Calculations on SrGa2B2O7 (Cmcm) (at 300 K) with DFT-r2SCAN yield a lattice thermal conductivity κ$_{L}$ in the a direction of 2.5 W/(m K).

With DFT-r2SCAN, we obtain for Ca$_{3}$Ga$_{2}$Si$_{3}$O$_{12}$ garnet (T = 600 K) a lattice contribution to the thermal conductivity of 4.4 W/(m K), a lattice thermal conductivity κ$_{L}$ for 100 nm grains of 3.5 W/(m K) and a lattice thermal diffusivity of 1.3 mm²/s.

Calculations on Zn$_{4}$B$_{6}$O$_{12}$S (I$\bar{4}$3m) (T = 300 K) with DFT-r2SCAN yield a lattice contribution to the thermal conductivity of 27 W/(m K), a lattice thermal conductivity κ$_{L}$ for 100 nm grains of 7.8 W/(m K) and a lattice thermal diffusivity of 11 mm²/s.

Calculations on platinum dinitrate (Pt(NO$_{3}$)$_{2}$) (P2$_{1}$/c) (T = 300 K) with r2SCAN+rVV10 yield a lattice thermal conductivity κ$_{L}$ in the a direction of 2.1 W/(m K), a lattice thermal conductivity κ$_{l}$ in the b direction of 4.3 W/(m K) and a lattice part of the thermal conductivity along c of 6.5 W/(m K).

Calculations on zinc pyrosulfate (ZnS$_{2}$O$_{7}$) (P$\bar{1}$) (T = 300 K) with DFT-r2SCAN yield a lattice thermal conductivity κ$_{L}$ in the a direction of 2.4 W/(m K), a lattice thermal conductivity κ$_{l}$ in the b direction of 2.1 W/(m K) and a lattice part of the thermal conductivity along c of 1.6 W/(m K).

Calculations on NASICON-type calcium titanium phosphate (T = 300 K) with DFT-r2SCAN yield a lattice contribution to the thermal conductivity of 1.8 W/(m K), a κ$_{L}$ (isotopically pure) of 1.8 W/(m K), a lattice thermal conductivity κ$_{L}$ for 100 nm grains of 1.7 W/(m K), a lattice thermal diffusivity of 0.87 mm²/s and a C$_{v}$-weighted anharmonic phonon linewidth as % of frequency of 3.1.

Calculations on Ag$_{2}$MnTeO$_{6}$ (R3) (T = 600 K) with r2SCAN+U yield a lattice contribution to the thermal conductivity of 1.3 W/(m K), a κ$_{L}$ (isotopically pure) of 1.3 W/(m K), a lattice thermal conductivity κ$_{L}$ for 100 nm grains of 1.2 W/(m K), a lattice thermal diffusivity of 0.43 mm²/s, an isochoric heat capacity per unit volume of 3.02 MJ/(m³ K) and a C$_{v}$-weighted anharmonic phonon linewidth as % of frequency of 6.4.

Calculations on quartz-type gallium orthophosphate (T = 300 K) with DFT-r2SCAN yield a lattice thermal conductivity κ$_{L}$ in the a direction of 3.9 W/(m K), a lattice thermal conductivity κ$_{l}$ in the b direction of 3.9 W/(m K) and a lattice part of the thermal conductivity along c of 7.1 W/(m K).

With DFT-r2SCAN, we obtain for SrB$_{5}$O$_{7}$F$_{3}$ (Cmc2$_{1}$) (T = 600 K) a lattice thermal conductivity κ$_{L}$ in the a direction of 2.1 W/(m K), a lattice thermal conductivity κ$_{l}$ in the b direction of 0.95 W/(m K) and a lattice part of the thermal conductivity along c of 2.1 W/(m K).

With DFT-r2SCAN, we obtain for Ca$_{6}$Co(CN$_{2}$)$_{2}$N$_{3}$ (P2$_{1}$2$_{1}$2) (T = 600 K) a lattice thermal conductivity κ$_{L}$ in the a direction of 2.1 W/(m K), a lattice thermal conductivity κ$_{l}$ in the b direction of 1.3 W/(m K) and a lattice part of the thermal conductivity along c of 2.8 W/(m K).

Calculations on double perovskite strontium magnesium tungstate (I4/m) (T = 300 K) with DFT-r2SCAN yield a lattice thermal conductivity κ$_{L}$ in the a direction of 1.9 W/(m K), a lattice thermal conductivity κ$_{l}$ in the b direction of 1.9 W/(m K) and a lattice part of the thermal conductivity along c of 2.2 W/(m K).

With DFT-r2SCAN, we obtain for Na$_{3}$Sc(BO$_{3}$)$_{2}$ (P2$_{1}$/c) (T = 300 K) a lattice part of the thermal conductivity along c of 1.1 W/(m K).

Calculations on cobalt(II) fluorosulfate (CoS$_{2}$O$_{6}$F$_{2}$) (P$\bar{3}$) (T = 300 K) with r2SCAN+U+rVV10 yield a lattice contribution to the thermal conductivity of 2.5 W/(m K), a κ$_{L}$ (isotopically pure) of 2.5 W/(m K), a lattice thermal diffusivity of 1.2 mm²/s and a C$_{v}$-weighted anharmonic phonon linewidth as % of frequency of 2.4.

With DFT-r2SCAN, we obtain for Mg$_{4}$P$_{6}$ON$_{12}$ (I$\bar{4}$3m) (T = 600 K) a lattice contribution to the thermal conductivity of 17 W/(m K), a lattice thermal conductivity κ$_{L}$ for 100 nm grains of 8.9 W/(m K) and a lattice thermal diffusivity of 5.7 mm²/s.

With DFT-r2SCAN, we obtain for magnesium disulfate (MgS$_{2}$O$_{7}$) (P$\bar{1}$) (T = 300 K) a lattice contribution to the thermal conductivity of 2.8 W/(m K), a κ$_{L}$ (isotopically pure) of 2.8 W/(m K), a lattice thermal conductivity κ$_{L}$ for 100 nm grains of 2.4 W/(m K), a lattice thermal diffusivity of 1.5 mm²/s and a C$_{v}$-weighted anharmonic phonon linewidth as % of frequency of 1.9.

With DFT-r2SCAN, we obtain for CuSeO4 (P-1) (at 300 K) a lattice contribution to the thermal conductivity of 3.9 W/(m K), a κ$_{L}$ (isotopically pure) of 3.9 W/(m K), a lattice thermal conductivity κ$_{L}$ for 100 nm grains of 3.1 W/(m K), a lattice thermal diffusivity of 1.8 mm²/s and a C$_{v}$-weighted anharmonic phonon linewidth as % of frequency of 2.5.

With DFT-r2SCAN, we obtain for the lanthanum copper oxide LaCu$_{7}$O$_{12}$ (Im$\bar{3}$) (T = 300 K) a lattice contribution to the thermal conductivity of 19 W/(m K), a lattice thermal conductivity κ$_{L}$ for 100 nm grains of 8.9 W/(m K) and a lattice thermal diffusivity of 5.8 mm²/s.

Calculations on SrCoN3 (C2/m) (at 300 K) with DFT-r2SCAN yield a lattice thermal conductivity κ$_{L}$ in the a direction of 3.2 W/(m K), a lattice thermal conductivity κ$_{l}$ in the b direction of 1.6 W/(m K) and a lattice part of the thermal conductivity along c of 2.3 W/(m K).

Calculations on H₅MnRb₂ (#123) (absolute temperature 300 K) with DFT-r2SCAN yield a lattice contribution to the thermal conductivity of 2.5 W/(m K), a κ$_{L}$ (isotopically pure) of 2.5 W/(m K), a lattice thermal conductivity κ$_{L}$ for 100 nm grains of 1.9 W/(m K) and a lattice thermal diffusivity of 1.9 mm²/s.

Calculations on BaAgB$_{9}$O$_{15}$ (R3c) (T = 300 K) with DFT-r2SCAN yield a lattice part of the thermal conductivity along c of 3.7 W/(m K).

With r2SCAN+rVV10, we obtain for platinic sulfate (Pt(SO$_{4}$)$_{2}$) (C2/m) (T = 600 K) a lattice thermal conductivity κ$_{L}$ in the a direction of 1.2 W/(m K), a lattice thermal conductivity κ$_{l}$ in the b direction of 0.42 W/(m K) and a lattice part of the thermal conductivity along c of 7.7 W/(m K).

With DFT-r2SCAN, we obtain for potassium beryllium phosphate (KBePO$_{4}$) (Pna2$_{1}$) (T = 300 K) a lattice thermal conductivity κ$_{l}$ in the b direction of 1.8 W/(m K) and a lattice part of the thermal conductivity along c of 2.4 W/(m K).

With r2SCAN+U, we obtain for RbWO(P$_{2}$O$_{7}$) (P2$_{1}$/c) (T = 300 K) a lattice thermal conductivity κ$_{L}$ in the a direction of 1.4 W/(m K), a lattice thermal conductivity κ$_{l}$ in the b direction of 0.92 W/(m K) and a lattice part of the thermal conductivity along c of 0.80 W/(m K).

Calculations on calcium dihydrogen diphosphate (CaH$_{2}$P$_{2}$O$_{7}$) (C2/c) (T = 600 K) with DFT-r2SCAN yield a lattice contribution to the thermal conductivity of 2.1 W/(m K), a κ$_{L}$ (isotopically pure) of 2.1 W/(m K), a lattice thermal conductivity κ$_{L}$ for 100 nm grains of 1.9 W/(m K), a lattice thermal diffusivity of 0.79 mm²/s and a C$_{v}$-weighted anharmonic phonon linewidth as % of frequency of 5.5.